Computed values

compound, space group, case, functional, remark, result
SnCoRu2, #216, in the unit cell of Fe2CoSn, MS1, -, density of states within about 0.2 eV of the Fermi level 0.937 states/eV per atom; mean Fermi velocity 2.954 10⁵ m/s; spin polarisation near the Fermi level 20.39 %; largest spin moment on one atom 1.568 μB
WNb, #65, -, PBEsol, -, density of states within about 0.2 eV of the Fermi level 0.616 states/eV per atom; mean Fermi velocity 7.589 10⁵ m/s
Ga6MoNb, #123, in the unit cell of NbMoAl6, r²SCAN+rVV10, -, density of states within about 0.2 eV of the Fermi level 0.167 states/eV per atom; spin polarisation near the Fermi level 49.55 %; largest spin moment on one atom 0.793 μB
Pd3SrB, #74, -, LDA, -, density of states within about 0.2 eV of the Fermi level 0.296 states/eV per atom
Mo3Ru, #11, -, PBEsol, -, density of states within about 0.2 eV of the Fermi level 0.928 states/eV per atom
Mn2NbHf, #123, -, LDA, -, density of states within about 0.2 eV of the Fermi level 0.860 states/eV per atom; mean Fermi velocity 3.458 10⁵ m/s; largest spin moment on one atom 0.000 μB
Ni4Ir3W, #139, -, r²SCAN, -, density of states within about 0.2 eV of the Fermi level 0.927 states/eV per atom
La4GeAsTe2, #10, "(010) plane strained biaxially by +1%, remaining dimensions unchanged", r²SCAN, -, "density of states within about 0.2 eV of the Fermi level 0.336 states/eV per atom; energy relative to the unstrained cell 2.816 meV/atom; mean in-plane stress, positive in tension 1.343 GPa"
CuMo, #51, in the unit cell of MoIr, OFR2, -, density of states within about 0.2 eV of the Fermi level 0.748 states/eV per atom; mean Fermi velocity 3.823 10⁵ m/s
Ni4PtFe, #12, +5.4% shear deformation between [001] and [010], PBEsol, -, density of states within about 0.2 eV of the Fermi level 0.851 states/eV per atom; spin polarisation near the Fermi level -55.41 %; largest spin moment on one atom 2.816 μB; energy relative to the unstrained cell 15.06 meV/atom; shear stress 7.817 GPa
A15 V3Au, Pm-3n, -1% uniaxial strain along [110], BLYP, -, density of states within about 0.2 eV of the Fermi level 1.776 states/eV per atom
Cu2Pt3Fe2, #12, -, HSE06, -, density of states within about 0.2 eV of the Fermi level 0.399 states/eV per atom; spin polarisation near the Fermi level -35.23 %; largest spin moment on one atom 3.512 μB
PtNbHfS6, #156, uniaxial strain ε = +1% along [11-20], r²SCAN+D3(BJ), -, "density of states within about 0.2 eV of the Fermi level 0.263 states/eV per atom; energy relative to the unstrained cell 0.908 meV/atom; uniaxial stress, positive in tension 1.512 GPa"
W3RuC2N2, #156, -, LDA, -, density of states within about 0.2 eV of the Fermi level 0.497 states/eV per atom
SnInAl2Cu2Sc2, #65, -, r²SCAN, -, density of states within about 0.2 eV of the Fermi level 0.428 states/eV per atom
Co2CuIn2, I4/mmm, -1.2% uniaxial strain along [100], vdW-DF2, -, density of states within about 0.2 eV of the Fermi level 0.908 states/eV per atom; spin polarisation near the Fermi level -61.04 %; largest spin moment on one atom 1.383 μB
HfZrAg8, C2/m, +3.6% uniaxial strain along [100], PBEsol, -, "density of states within about 0.2 eV of the Fermi level 0.412 states/eV per atom; uniaxial stress, positive in tension 3.887 GPa"
Sn2Co4LuLa3, #38, pressurized to 3 GPa, BEEF-vdW, -, density of states within about 0.2 eV of the Fermi level 0.945 states/eV per atom; spin polarisation near the Fermi level -20.46 %; largest spin moment on one atom 0.686 μB
TaSe2, #42, ε_biax = +2% in the (010) plane, r²SCAN, -, density of states within about 0.2 eV of the Fermi level 0.809 states/eV per atom; mean Fermi velocity 2.597 10⁵ m/s
Ga3ZnIr4Ca2, #115, -, BLYP, -, density of states within about 0.2 eV of the Fermi level 0.338 states/eV per atom
NiCoP, #129, ε_biax = +3% in the (100) plane, SCAN, "doubtful: the average over energy may be far from the value at the Fermi level itself, and can even change the other way", density of states within about 0.2 eV of the Fermi level 0.202 states/eV per atom
Ir2FeMo, #123, -, mTASK, -, density of states within about 0.2 eV of the Fermi level 0.569 states/eV per atom; mean Fermi velocity 4.657 10⁵ m/s
C40 VSi2, -, uniaxial strain ε = +2% along [0001], LDA, -, density of states within about 0.2 eV of the Fermi level 0.621 states/eV per atom
NiCoCaSi2, #131, -, WC, -, density of states within about 0.2 eV of the Fermi level 0.718 states/eV per atom
Au3W, #59, uniaxial strain ε = +1.5% along [010], PBEsol, -, "density of states within about 0.2 eV of the Fermi level 1.072 states/eV per atom; energy relative to the unstrained cell 1.446 meV/atom; uniaxial stress, positive in tension 1.832 GPa"
Ge7Si2C, #160, pressurized to 12 GPa, HSE06, -, density of states within about 0.2 eV of the Fermi level 0.060 states/eV per atom
HfMoS3Te, P3m1, on the lattice of HfZrS3Te, HSE06, "doubtful: the average over energy may be far from the value at the Fermi level itself, and can even change the other way", density of states within about 0.2 eV of the Fermi level 0.217 states/eV per atom
AlTa, #123, -, PBEsol, -, density of states within about 0.2 eV of the Fermi level 0.386 states/eV per atom; mean Fermi velocity 5.717 10⁵ m/s
Mo, -, uniaxial strain ε = +1.2% along [001], SG4, -, "density of states within about 0.2 eV of the Fermi level 0.611 states/eV per atom; mean Fermi velocity 7.962 10⁵ m/s; energy relative to the unstrained cell 2.923 meV/atom; uniaxial stress, positive in tension 5.035 GPa"
Pd3Pt2CoMn2, #38, -, MS-B86bl, -, density of states within about 0.2 eV of the Fermi level 0.548 states/eV per atom; spin polarisation near the Fermi level 3.77 %; largest spin moment on one atom 3.895 μB
Ni2P, #140, in the unit cell of Ni2B, BLYP, -, density of states within about 0.2 eV of the Fermi level 0.292 states/eV per atom
V3B4, #71, +4.5% shear deformation between [001] and [010], SCAN+rVV10, -, density of states within about 0.2 eV of the Fermi level 0.391 states/eV per atom